Simulation summary

r2SCAN+rVV10 run on bare TiC(100), tetrakis(dimethylamido)hafnium adsorbed, 1.21 nm² cell finished: closest Hf···C contact, Hf of the molecule to C of the surface = 2.42 angstrom, closest N···Ti contact, N of the molecule to Ti of the surface = 2.28 angstrom, maximum relative elongation of the molecule's Hf–N bonds on adsorption = 8 %, net molecular charge in the adsorbed state (Bader partitioning) = -0.11 e